According to HSE06 (partly with r²SCAN force constants) + T-matrix and Boltzmann transport, Cr on Al's site in α-Al2O3 (space group R-3c) (neutral, 3 unpaired electrons, 1e20 defects/cm³) (remark: the same calculation in r2SCAN missed its lab check; leaves out scattering by the defect's spin or reorientation) has an avg. phonon-defect relaxation rate 1/τ_def (f = 2 THz) of 0.12 ns⁻¹, an avg. phonon-defect relaxation rate 1/τ_def (f = 3 THz) of 0.64 ns⁻¹, an avg. phonon-defect relaxation rate 1/τ_def (f = 4 THz) of 2.2 ns⁻¹, an avg. phonon-defect relaxation rate 1/τ_def (f = 6 THz) of 16 ns⁻¹, an avg. phonon-defect relaxation rate 1/τ_def (f = 8 THz) of 36 ns⁻¹ and an avg. phonon-defect relaxation rate 1/τ_def (f = 12 THz) of 42 ns⁻¹.

According to r²SCAN+rVV10, initially clean Al(110) after adsorption of 6.7 I atoms per nm² (0.90 nm² cell) has a mean QTAIM (Bader) atomic charge in the starting surface, surface Al subsequently bonded to 1 added I of -0.07 e, a mean net atomic charge (Bader) after modification, surface Al with 1 added I neighbours of 0.43 e, an initial mean bond distance to back-bonded Al neighbors, intact bonds, for surface Al that takes up 1 added I of 2.789 Å and an average backbond length to Al after the modification for surface Al bound to 1 of the added I (intact backbonds only) of 2.796 Å.